DFT results

Calculations on Mg2Cd2ZnTe5 [I-4m2] with DFT-PBEsol yield a volume of 32.6 Å³/atom.

With DFT-HSE06, we obtain for NiCo3NbTa [No. 160] a volume of 12.4 Å³/atom.